Computed values

[r2SCAN+rVV10] F-covered Si(100)-p(2×1) with all dimers doubly occupied (one F per dimer Si), surface F atom (bonded to Hf of the adsorbate; 0.2 Å below the adsorbate-free surface's top heavy atom) beside reacted HfCl4 (split into Cl3FHf (with F from the slab, on F) and Cl (on Si)), coverage 0.85 × 10¹⁴ cm⁻² (remark: other products may be lower): surface–adsorbate F–Hf bond length = 1.92 Å
[r2SCAN+rVV10] fluorinated monoclinic HfO2(-111), with 18.3 F per nm², surface F atom (bonded to Hf; 0.5 Å below the adsorbate-free surface's top heavy atom) beside intact adsorbed EtSH, coverage 0.76 per nm² (remark: the surface is metastable, as it has a lower form; a bond of the surface opens): interatomic distance between bonded F and Hf atoms = 1.91 Å
[PBEsol at r2SCAN's lattice] HfSiO4 in I41/amd, F on O's site next to a vacancy of O, charge -2, Cs symmetry: smallest bond length r(F–Hf) at the defect centre = 2.082 Å